Relaxed structures from a DFT study of these cases:
- the reaction Al(HCOO)2* + F* + HCOOH(g) → Al(HCOO)3* + HF(g) at a top Al atom (originally bonded to 6 F) on α-AlF3(01-12) at its sixfold site
- the reaction Al(HCOO)3* → Al vacancy + Al(HCOO)3(g) at a top Al atom (originally bonded to 6 F) on α-AlF3(01-12) at its sixfold site
- the reaction Al* + 3 F* → Al vacancy + AlF3(g) at a top Al atom (originally bonded to 6 F) on α-AlF3(01-12) at its sixfold site
- the reaction Al* + 3 F* + 3 HCOOH(g) → Al vacancy + Al(HCOO)3(g) + 3 HF(g) at a top Al atom (originally bonded to 6 F) on α-AlF3(01-12) at its sixfold site
- the vacancy left by removing a top Al atom (originally bonded to 6 F) and 3 F on α-AlF3(01-12) at its sixfold site
- the etch reaction AlF3(s) + 3 HCOOH(g) → Al(HCOO)3(g) + 3 HF(g) of bulk AlF3 (R-3c)
- a top Al atom (originally bonded to 6 F) carrying 2 HCOO (the surface has 2 F fewer) on α-AlF3(01-12) at its sixfold site
- a top Al atom (originally bonded to 6 F) carrying 3 HCOO (the surface has 3 F fewer) on α-AlF3(01-12) at its sixfold site

They can include metastable forms and reference structures, such as a clean host or a free molecule. Learned potentials proposed many of the starting structures, and made any amorphous part.

A slab (Al48C3F141H3O6), relaxed in r2SCAN+rVV10 with the first 56 atoms held:
201
Lattice="13.872 0 0 0.5614 13.8607 0 0 0 30" pbc="T T F"
F 6.68 0.451 6
F 13.616 0.451 6.001
F 3.353 3.916 6
F 10.285 3.914 6.001
F 6.958 7.379 6.001
F 13.898 7.383 6
F 3.633 10.847 6
F 10.57 10.849 6
F 1.965 0.369 7.363
F 8.901 0.369 7.363
F 3.991 1.794 7.396
F 10.927 1.794 7.397
F 5.574 3.834 7.363
F 12.509 3.834 7.362
F 0.663 5.26 7.395
F 7.6 5.259 7.396
F 2.246 7.3 7.363
F 9.181 7.299 7.362
F 4.272 8.725 7.396
F 11.207 8.725 7.395
F 5.854 10.765 7.363
F 12.791 10.765 7.363
F 0.944 12.19 7.396
F 7.88 12.19 7.396
Al 0.153 0.141 7.579
Al 7.089 0.141 7.579
Al 3.762 3.606 7.579
Al 10.697 3.606 7.58
Al 0.434 7.072 7.579
Al 7.37 7.071 7.579
Al 4.042 10.536 7.579
Al 10.978 10.537 7.579
Al 3.605 0.18 7.966
Al 10.541 0.18 7.967
Al 0.277 3.646 7.966
Al 7.214 3.645 7.967
Al 3.886 7.111 7.966
Al 10.822 7.111 7.965
Al 0.559 10.576 7.966
Al 7.494 10.576 7.966
F 6.93 1.913 8.076
F 13.866 1.913 8.076
F 2.002 3.298 8.083
F 8.938 3.297 8.086
F 3.603 5.378 8.076
F 10.539 5.378 8.075
F 5.611 6.763 8.085
F 12.546 6.763 8.082
F 7.211 8.843 8.075
F 14.147 8.843 8.077
F 2.283 10.227 8.084
F 9.219 10.228 8.083
F 3.883 12.308 8.076
F 10.819 12.308 8.077
F 5.891 13.693 8.084
F 12.827 13.693 8.084
F 4.146 3.339 9.415
F 0.814 6.801 9.416
F 7.744 6.808 9.421
F 4.421 10.269 9.416
F 11.337 10.278 9.446
F 1.082 13.745 9.445
F 8.044 13.732 9.416
F 11.055 3.342 9.456
F 3.289 0.61 9.612
F 10.246 0.581 9.628
F 6.918 4.08 9.613
F 13.84 4.06 9.613
F 3.567 7.543 9.612
F 10.507 7.526 9.615
F 7.189 11.013 9.61
F 14.112 11.004 9.609
F 5.467 0.612 10.846
F 12.397 0.579 10.945
F 0.681 2.005 10.918
F 7.613 2.021 10.869
F 2.139 4.069 10.852
F 9.073 4.059 10.948
F 4.277 5.492 10.873
F 11.209 5.466 10.896
F 5.731 7.541 10.875
F 12.67 7.527 10.868
F 0.956 8.941 10.855
F 7.876 8.954 10.873
F 2.412 10.999 10.862
F 9.345 10.994 10.939
F 4.563 12.416 10.865
F 11.492 12.396 10.918
Al 7.213 0.285 11.122
Al 3.882 3.748 11.128
Al 0.548 7.206 11.13
Al 7.484 7.213 11.137
Al 4.155 10.68 11.128
Al 0.285 0.267 11.185
Al 10.83 3.73 11.211
Al 11.101 10.657 11.188
Al 3.758 0.286 11.339
Al 0.426 3.748 11.343
Al 7.349 3.753 11.346
Al 4.017 7.22 11.344
Al 10.958 7.191 11.35
Al 0.699 10.665 11.33
Al 7.617 10.683 11.338
Al 10.683 0.258 11.371
F 3.498 2.047 11.613
F 10.433 2.009 11.641
F 5.594 3.421 11.585
F 12.56 3.397 11.609
F 7.088 5.518 11.609
F 14.035 5.514 11.597
F 2.266 6.89 11.61
F 9.196 6.888 11.606
F 3.763 8.985 11.61
F 10.707 8.956 11.628
F 12.828 10.324 11.605
F 5.864 10.357 11.59
F 14.327 12.418 11.617
F 7.371 12.452 11.602
F 2.574 13.803 11.622
F 9.485 13.813 11.628
F 13.86 0.689 12.937
F 6.908 0.764 12.859
F 3.605 4.224 12.867
F 7.172 7.68 12.874
F 14.111 7.683 12.867
F 10.85 11.11 12.942
F 3.866 11.154 12.874
F 4.224 0.006 13.039
F 0.878 3.538 13.039
F 10.594 4.161 12.951
F 1.121 10.359 13.039
F 7.656 3.479 13.067
F 11.353 6.888 13.053
F 4.402 6.963 13.066
F 7.913 10.402 13.059
F 11.598 13.771 13.131
F 11.27 2.078 14.226
F 2.241 0.726 14.269
F 11.565 8.975 14.317
F 12.955 11.093 14.31
F 1.279 12.528 14.285
F 8.169 12.556 14.349
F 4.346 2.174 14.376
F 12.717 4.169 14.365
F 7.865 5.623 14.447
F 0.998 5.651 14.413
F 2.391 7.636 14.422
F 9.326 7.587 14.391
F 4.537 9.108 14.401
Al 7.291 0.422 14.498
F 9.044 0.681 14.516
Al 3.996 3.907 14.52
F 5.732 4.161 14.515
Al 0.649 7.376 14.517
Al 7.589 7.361 14.521
Al 4.242 10.842 14.531
F 5.991 11.062 14.55
Al 0.558 0.436 14.589
Al 11.253 10.661 14.61
Al 10.996 3.83 14.688
Al 0.83 10.824 14.827
Al 3.928 0.435 14.867
Al 10.814 0.483 14.866
F 9.252 3.473 14.94
Al 0.577 3.913 14.87
Al 7.504 3.864 14.904
Al 11.1 7.283 14.882
Al 4.153 7.358 14.9
F 9.53 10.397 14.902
Al 7.779 10.792 14.882
F 0.257 2.141 14.986
F 5.696 0.055 15.108
F 7.131 2.052 15.123
F 2.388 3.556 15.088
F 10.745 5.539 15.112
F 3.827 5.564 15.111
F 5.951 7.041 15.086
F 12.917 6.993 15.106
F 0.493 9.033 15.116
F 2.619 10.51 15.121
F 4.099 12.503 15.099
F 7.434 9.002 15.154
O 12.632 0.083 15.336
O 10.982 12.56 15.41
F 3.618 0.867 16.444
F 10.805 7.774 16.447
F 14.325 11.298 16.399
O 0.58 0.097 16.493
O 11.237 3.328 16.478
F 7.336 4.206 16.528
F 0.326 4.275 16.479
F 3.879 7.782 16.488
O 11.421 10.775 16.538
F 7.702 11.28 16.48
C 13.795 13.786 16.493
O 10.586 1.17 16.583
C 11.149 11.975 16.565
C 10.888 2.303 17.09
H 13.223 13.549 17.388
H 11.025 12.547 17.486
H 10.841 2.364 18.182

A slab (Al48C3F141H3O6), relaxed in r2SCAN+rVV10 with the first 56 atoms held:
201
Lattice="13.872 0 0 0.5614 13.8607 0 0 0 30" pbc="T T F"
F 6.68 0.451 6
F 13.616 0.451 6.001
F 3.353 3.916 6
F 10.285 3.914 6.001
F 6.958 7.379 6.001
F 13.898 7.383 6
F 3.633 10.847 6
F 10.57 10.849 6
F 1.965 0.369 7.363
F 8.901 0.369 7.363
F 3.991 1.794 7.396
F 10.927 1.794 7.397
F 5.574 3.834 7.363
F 12.509 3.834 7.362
F 0.663 5.26 7.395
F 7.6 5.259 7.396
F 2.246 7.3 7.363
F 9.181 7.299 7.362
F 4.272 8.725 7.396
F 11.207 8.725 7.395
F 5.854 10.765 7.363
F 12.791 10.765 7.363
F 0.944 12.19 7.396
F 7.88 12.19 7.396
Al 0.153 0.141 7.579
Al 7.089 0.141 7.579
Al 3.762 3.606 7.579
Al 10.697 3.606 7.58
Al 0.434 7.072 7.579
Al 7.37 7.071 7.579
Al 4.042 10.536 7.579
Al 10.978 10.537 7.579
Al 3.605 0.18 7.966
Al 10.541 0.18 7.967
Al 0.277 3.646 7.966
Al 7.214 3.645 7.967
Al 3.886 7.111 7.966
Al 10.822 7.111 7.965
Al 0.559 10.576 7.966
Al 7.494 10.576 7.966
F 6.93 1.913 8.076
F 13.866 1.913 8.076
F 2.002 3.298 8.083
F 8.938 3.297 8.086
F 3.603 5.378 8.076
F 10.539 5.378 8.075
F 5.611 6.763 8.085
F 12.546 6.763 8.082
F 7.211 8.843 8.075
F 14.147 8.843 8.077
F 2.283 10.227 8.084
F 9.219 10.228 8.083
F 3.883 12.308 8.076
F 10.819 12.308 8.077
F 5.891 13.693 8.084
F 12.827 13.693 8.084
F 4.142 3.341 9.417
F 0.81 6.796 9.413
F 7.745 6.805 9.415
F 4.418 10.269 9.421
F 11.368 10.266 9.404
F 11.058 3.35 9.455
F 1.084 13.747 9.45
F 8.029 13.758 9.461
F 3.312 0.605 9.619
F 10.259 0.601 9.626
F 6.918 4.059 9.619
F 13.828 4.056 9.612
F 3.556 7.542 9.609
F 10.494 7.521 9.61
F 7.164 11.005 9.607
F 14.106 11.006 9.608
F 2.124 4.066 10.848
F 9.341 10.992 10.833
F 5.48 0.61 10.925
F 12.414 0.6 10.934
F 0.674 2.005 10.937
F 7.618 2.017 10.945
F 9.074 4.069 10.938
F 4.263 5.491 10.872
F 11.194 5.469 10.934
F 5.719 7.541 10.855
F 12.659 7.523 10.853
F 0.935 8.941 10.85
F 7.875 8.95 10.854
F 2.406 10.99 10.869
F 4.566 12.412 10.876
F 11.526 12.415 10.888
Al 3.874 3.746 11.131
Al 0.539 7.205 11.123
Al 7.471 7.217 11.125
Al 4.161 10.678 11.136
Al 11.091 10.674 11.103
Al 0.29 0.264 11.198
Al 7.23 0.277 11.221
Al 10.818 3.729 11.202
Al 0.416 3.747 11.338
Al 4.01 7.219 11.341
Al 10.942 7.209 11.335
Al 0.691 10.665 11.327
Al 7.626 10.676 11.334
Al 3.764 0.284 11.357
Al 10.704 0.277 11.37
Al 7.345 3.755 11.356
F 3.489 2.049 11.612
F 10.437 2.023 11.648
F 5.587 3.434 11.602
F 12.544 3.41 11.615
F 7.079 5.526 11.591
F 14.028 5.512 11.597
F 2.255 6.894 11.606
F 9.186 6.901 11.607
F 3.761 8.981 11.611
F 10.698 8.978 11.583
F 5.872 10.348 11.61
F 12.805 10.341 11.599
F 7.392 12.424 11.619
F 14.321 12.416 11.621
F 2.572 13.802 11.621
F 9.532 13.786 11.633
F 10.75 11.162 12.815
F 3.55 4.225 12.859
F 7.141 7.697 12.853
F 14.096 7.678 12.857
F 3.847 11.146 12.875
F 6.978 0.674 12.97
F 13.863 0.66 12.968
F 0.834 3.522 13.046
F 10.56 4.095 12.989
F 11.34 6.936 13.037
F 1.085 10.342 13.04
F 8.007 10.368 13.047
F 4.168 0.005 13.062
F 11.164 0.064 13.14
F 7.711 3.55 13.065
F 4.394 6.955 13.062
F 11.558 9.068 14.199
F 2.204 0.691 14.347
F 9.133 0.728 14.3
F 12.658 4.19 14.336
F 12.919 11.057 14.349
F 1.245 12.489 14.302
F 8.217 12.497 14.344
F 4.309 2.184 14.405
F 5.696 4.202 14.391
F 0.945 5.638 14.433
F 7.868 5.674 14.43
F 2.376 7.61 14.397
F 9.307 7.677 14.35
F 4.529 9.1 14.409
Al 11.185 10.748 14.422
Al 3.968 3.907 14.507
Al 0.636 7.365 14.504
Al 7.565 7.395 14.5
Al 4.256 10.839 14.526
F 6.005 11.054 14.46
Al 0.52 0.389 14.642
Al 7.381 0.392 14.72
Al 10.914 4.044 14.724
Al 11.08 7.431 14.836
Al 0.832 10.787 14.832
Al 10.731 0.264 14.929
Al 3.934 0.425 14.897
Al 0.543 3.886 14.852
Al 7.443 3.907 14.884
Al 4.14 7.349 14.898
Al 7.791 10.807 14.881
F 0.18 2.101 15.004
F 7.131 2.138 15.036
F 9.592 10.37 15.027
F 5.676 0.058 15.077
O 11.26 2.081 15.148
F 2.344 3.556 15.071
F 9.226 3.623 15.057
F 3.803 5.555 15.118
F 10.674 5.723 15.101
F 12.877 7.041 15.072
F 5.935 7.051 15.081
F 0.496 9.01 15.117
F 7.416 9.019 15.136
F 2.618 10.496 15.108
F 10.962 12.361 15.057
F 4.108 12.478 15.13
O 13.107 13.757 15.402
C 11.544 2.508 16.359
F 10.849 8.017 16.381
F 14.303 11.214 16.414
O 0.506 0.004 16.526
O 7.881 0.16 16.498
F 3.609 0.855 16.473
F 0.264 4.211 16.464
F 7.162 4.302 16.482
F 3.84 7.766 16.482
F 7.606 11.208 16.487
C 13.738 13.573 16.534
O 11.38 3.705 16.568
O 10.116 0.306 16.701
H 11.908 1.825 17.122
C 8.932 0.186 17.159
H 13.198 13.23 17.415
H 8.843 0.103 18.246
